First-principles data

HSE06 on r2SCAN geometries run on non-crystalline InGaZnO4, O atom (bonded to 1 In, 1 Ga and 2 Zn; 3.97 Å from the defect) at interstitial H (charge -1; as a hydroxyl; nearest metals Zn at 2.3 Å, Ga at 2.4 Å, Zn at 2.6 Å, Ga at 2.7 Å and Zn at 2.7 Å) (remark: such values missed their lab check; a learned potential made the glass; the structure isn't a minimum in HSE06; it may ionize in a larger cell; metals trap two of the electrons, and in HSE06 such forms are almost never as stable as charge +1; includes a lasting rearrangement of the glass; the sign means little, as η is near 1) finished: C_Q (e²qQ/h) of ¹⁷O = -2.53 MHz